Simulation summary

## amorphous SiO2 with 4.1 OH/nm², reaction O-[C3H9Si]* + Ru(acac)3 → O-Ru(acac)2* + [C3H9Si]acac (Ru(acac)3 = tris(acetylacetonato)ruthenium) at a full inhibitor layer of (dimethylamino)trimethylsilane (bound by SiMe3(NMe2) + H* → SiC3H9* + C2H7N; 2.8 per nm²), less one molecule per cell,, 1.45 nm² periodic slab model
HSE06-D3(BJ)//r²SCAN+rVV10 results
remark: not checked against measurements; one patch of a glass that a learned potential made; the slab has a lower form
E(adsorbed products) − E(separated reactants): 0.77 eV
ΔE_rxn (separated reactants → separated products): 1.71 eV

## the reaction CCHCHCHCHC* → CCHCHCCHC* + H* on Ru(0001)
RPBE//rev-vdW-DF2 results
remark: not checked against measurements
ΔE of reaction with adsorbates at infinite separation: -0.18 eV

## elementary step CHCHCHCHCHO* + O* → CHCHCHCHCO* + OH* on Rh(111)
r²SCAN+rVV10//rev-vdW-DF2 results
remark: not checked against measurements; the slab's lower magnetic state isn't used
ΔE of reaction with adsorbates at infinite separation: -0.18 eV

## amorphous Al2O3 with 7.2 OH/nm², reaction SiH3Me → SiH2Me* + H* (SiH3Me = methylsilane), 1.11 nm² periodic slab model
r²SCAN+rVV10 results
remark: not checked against measurements; one patch of a glass that a learned potential made; the slab has a lower form
E(adsorbed products) − E(separated reactants): 0.31 eV